Simulation summary

## Rb₂SrPbF₆ in Fm3̄m
r²SCAN shifted to the HSE06 gap results
onset of direct absorption at 10 per μm: 6.04 eV
direct absorption at 589 nm: 0.00 per μm
efficiency of an ideal solar cell 0.5 μm thick by direct absorption: 0.0 %